Simulation summary

Mn4Co3Ni(100) slab (space group I4/mmm, No. 139), thickness t = 4.0 Å; PBEsol+DMFT; largest local d moment surviving at long times in the paramagnet: 3.663 μB; max. d-shell μ_inst: 3.790 μB
RhPt2Cu8 (space group C2/m, No. 12), neutral Rh antisite on the Cu site (Rh_Cu) (site 4 of 4), 33-atom simulation cell; HISS; N(E) within ~0.4 eV of E_F: 0.293 states/eV per atom